Compound; Space group; System; Functional; Remark; Result
non-crystalline In-Ga oxide of metal composition In:Ga = 1:1; -; "O atom (neighbours In at 2.04 Å (which has 3 O), In at 2.07 Å (5 O), In at 2.10 Å (6 O); 2.98 Å from the defect) at an O vacancy with one H 3.2 Å away (charge 0; as H on metal; the missing O was bonded to 1 In and 2 Ga; the metals nearest to the vacant site are In at 1.6 Å, Ga at 2.0 Å, Ga at 2.7 Å, Ga at 3.5 Å and In at 3.7 Å)"; LAK on r²SCAN geometries; "a learned potential made the glass; this form is never the stable one in HSE06"; "s-orbital spin population in the atom's PAW sphere 0.005 electrons; p spin population ρp inside the atom's PAW sphere 0.063 electrons"
interphase-boundary diffusion of Sn along the coincidence-matched Cu(111)/Ti(0001) interface; -; heterointerface cell of 4:3 surface cells at 30°, Ti lattice strained to fit by -0.6% and -0.6%; PBEsol; "the same calculation in r2SCAN missed its lab check; an idealized interface"; segregation energy from the Cu lattice interior, most stable bulk site as reference (negative = stable segregation) -0.27 eV
gaseous AsCl2(NHtBu); -; name: (tert-butylamino)dichloroarsine; G0W0@ωB97X-D3(BJ)//ωB97X-D3(BJ); -; "ionization energy of occupied level 1, counted from the highest, degenerate levels grouped 9.6 eV; ionization energy of occupied level 2, counted from the highest, degenerate levels grouped 10.2 eV; ionization energy of occupied level 3, counted from the highest, degenerate levels grouped 11.1 eV; ionization energy of occupied level 4, counted from the highest, degenerate levels grouped 11.6 eV; ionization energy of occupied level 5, counted from the highest, degenerate levels grouped 11.7 eV; ionization energy of occupied level 6, counted from the highest, degenerate levels grouped 12.3 eV"
silylated SiO2 (α-cristobalite, (101) face) with 2.4 –OSi(CH₃)₃ and 2.4 residual OH per nm²; -; F atom (bonded to Ta) of intact adsorbed TaF5, adsorbate coverage of 0.61 per nm²; PBEsol ΔSCF on r²SCAN+rVV10 geometries; "not checked against measurements; one of several forms of this termination"; F 1s core-electron binding-energy shift relative to molecular TaF5 in the gas phase, F bound to Ta, mean over 5 atoms -1.65 eV
atomic Si at the stepped Ru(10-15) surface; -; silicon coverage of 1.0 nm⁻², most stable position; rev-vdW-DF2; -; "Si height above the topmost atoms of the clean surface 0.41 Å; nearest Si–Ru separation 2.42 Å; Bader effective charge of Si 0.33 e"
2×1-reconstructed (100) face of silicon with one hydrogen atom chemisorbed on every dimer atom; -; "band of the C-C stretch of CH bonded to two C and Hf (mixed with the bend of CH bonded to two C and Hf; C-C stretch of CH3 bonded to C; the highest in wavenumber of 3 such; 2 modes per cell) at the reacting site after the step Si-H* + Hf(MeCp)2Me(OMe) → Si-Hf(MeCp)2(OMe)* + CH4, 1.2 nm² surface cell"; PBEsol; the product may have lower forms; mean internuclear distance r of the bonds taking part in the stretch 1.417 Å
hexagonal La2O3; P-3m1; Hf on La's site next to a vacancy of O, charge 0, spin 1/2, on the O site with 4 La at a mean 2.39 Å, about Cs symmetry; r²SCAN on HSE06 geometries; this charge is never the stable one; "total net spin on hafnium atoms 0.04 electrons; total net spin on lanthanum atoms 0.60 electrons; total net spin on oxygen atoms 0.36 electrons"
HBr on clean tetragonal SrTiO3(001) with an outermost SrO layer; -; non-dissociative adsorption, θ = 0.83 nm⁻²; r²SCAN+rVV10; "the real surface's reconstruction is left out; at best metastable, as a reacted form is lower in r2SCAN+rVV10"; "length of the shortest adsorbate-to-surface Br-Sr bond 3.50 Å; largest-magnitude change in Br-H bond length on adsorption (signed) 0.029 Å"
CH3 on the CH3O-modified NbSi2(10-12) slab (silicon termination, initial CH3O surface density 7.8 per nm²); -; supercell area of 1.53 nm²; rev-vdW-DF2; "the surface itself rearranges; the layer rearranges into a higher form than its reference, and a lower one may exist"; "d(C_ads–Si_surf), shortest 1.91 Å; maximum C-H bond length within the adsorbate 1.10 Å"
gaseous MoCp2; -; name: bis(cyclopentadienyl)molybdenum; G0W0@ωB97X-D3(BJ)//ωB97X-D3(BJ); not checked against measurements; "ionization energy of occupied level 7, counted from the highest, degenerate levels grouped 9.8 eV; ionization energy of occupied level 8, counted from the highest, degenerate levels grouped 12.2 eV; ionization energy of occupied level 9, counted from the highest, degenerate levels grouped 13.0 eV; ionization energy of occupied level 10, counted from the highest, degenerate levels grouped 13.5 eV; ionization energy of occupied level 11, counted from the highest, degenerate levels grouped 13.7 eV; ionization energy of occupied level 12, counted from the highest, degenerate levels grouped 17.4 eV"
monoclinic HfO2; P2_1/c, monoclinic; Nb–O defect pair (Nb_Hf–O_i), charge 0, spin 1/2, about C1 symmetry, nucleus: Hf with 8 O at 2.04 to 2.36 Å, 2.18 Å from the atom with the most spin; r²SCAN on HSE06 geometries; "this charge is never the stable one; the isotropic part lacks core polarization"; "isotropic hyperfine coupling constant of ¹⁷⁷Hf -19.4 MHz; dipolar ¹⁷⁷Hf hyperfine coupling constant T (A∥ = a_iso + 2T) -0.64 MHz"
splitting of Ir(CH2CHCH2)(CO)3* into Ir(CO)3* and CH2CHCH2* on the (211) face of iridium with preadsorbed oxygen at 7.7 × 10¹⁴ cm⁻²; -; supercell area of 1.82 nm²; harmonic transition-state theory on optB88-vdW//rev-vdW-DF2; "the same calculation in rev-vdW-DF2 missed its lab check on clean surfaces' barriers; an adsorbed state may be short-lived; it may split as it lands; the barrier may be too high, as the path starts above the reactants' lowest state; a lower path may have been missed; may be too fast, as any rise to the separated fragments isn't counted"; "log10 of the forward rate constant in s⁻¹ at 200 °C 0.9; log10 of the forward rate constant in s⁻¹ at 300 °C 3.0; log10 of the forward rate constant in s⁻¹ at 400 °C 4.4"
amorphous In-Ga-Zn oxide (In:Ga:Zn = 1:1:4); -; "In atom (bonded to 5 O; 3.83 Å from the defect) at an O vacancy with one H 3.6 Å away (charge -1; as H on metal; the missing O was bonded to 2 In and 2 Zn; the metals nearest to the vacant site are In at 1.8 Å, In at 2.1 Å, Zn at 2.3 Å, Zn at 2.4 Å and In at 3.5 Å)"; LAK on r²SCAN geometries; "such values missed their lab check, which had only other elements; a learned potential made the glass; it may ionize in a larger cell; metals trap two of the electrons, and in HSE06 such forms are almost never as stable as charge +1"; indium-115 quadrupolar coupling C_Q -198 MHz
Ni(CH2CHCH2)2* → Ni(CH2CHCH2)(CH2CCH2)* + H* on Cl-precovered, Si-terminated NiSi2(111) (7.8 Cl/nm²); -; supercell area of 1.15 nm²; optB88-vdW//rev-vdW-DF2; "the same calculation in rev-vdW-DF2 missed its lab check on clean surfaces' barriers; the surface itself rearranges; the layer rearranges into a higher form than its reference, and a lower one may exist"; TS energy vs. gas-phase reactant 1.82 eV
non-crystalline Ga-Zn oxide of metal composition Ga:Zn = 1:2; -; O atom (neighbours Zn at 1.85 Å (which has 3 O), Zn at 1.94 Å (4 O), Zn at 1.99 Å (5 O), Zn at 2.48 Å (5 O)), non-defective cell, melt-quench realization 4, spectrum broadened by 1 eV, photon energies calibrated using the experimental ZnO peak; LAK with a full core hole on r²SCAN geometries; "such values missed their lab check; a learned potential made the glass"; "rising-edge energy at 0.25 Mb in the O K-edge absorption spectrum 531.37 eV; spectral centroid Ec of the oxygen K-edge absorption in the range 528 to 548 eV 538.54 eV; E_peak (O K-edge XAS, peak 1 of 4) 533.3 eV; energy position of oxygen K-edge XANES peak 2 of 4 534.8 eV; position of the 3rd of 4 oxygen K-edge X-ray absorption peaks 539.5 eV; O K-edge XAS peak position (4th of 4 peaks) 542.1 eV"
oxygen in-diffusion at Pd(111); -; 10.1 at./nm² of adsorbed O (6 per simulation cell), surface-to-subsurface migration of the weakest-bound atom between its most stable sites, final depth up to 2.15 Å, others as surface spectators; r²SCAN+rVV10 + harmonic transition-state theory on rescaled rev-vdW-DF2 geometries and vibrations; "not checked against measurements; the highest saddle may be that of a move along the surface; rough, as the saddle is mainly a motion of other atoms; the saddle leads to a state with another adatom moved"; "common logarithm of the first-order rate constant (s⁻¹) at 200 °C 4.8; common logarithm of the first-order rate constant (s⁻¹) at 300 °C 6.3; common logarithm of the first-order rate constant (s⁻¹) at 400 °C 7.3"